We ran PBEsol on Sr1 Te3 in P-42₁m and found that its elastic Debye temperature θD is 194.1 K.
When Pd1 Sb3 Sc2 in P-4m2 (+0.75% biaxial strain in the (001) plane) is calculated with PBEsol, the near-Fermi-level density of states (DOS, window half-width ≈ 0.2 eV) is 0.674 states/eV per atom, the elastic strain energy is 1.173 meV/atom and the average of the two in-plane principal stresses (tension taken as positive) is 0.972 GPa.
We ran MACE-MPA-0 (machine-learned potential) on Co1 Cu1 Ru1 Ti1 in Pmmm (remark: doubtful: it relaxed to a cell whose proportions differ from the given one's by over 8%) and found that its lowest Γ-point phonon frequency excluding acoustic modes (imaginary reported as negative) is 127.5 cm⁻¹.
When Cr5 Cs1 Se8 in C2/m is calculated with PBEsol (remark: doubtful: the gap is so narrow that the bands may be crossed or inverted), the calculated energy gap is 0.05 eV.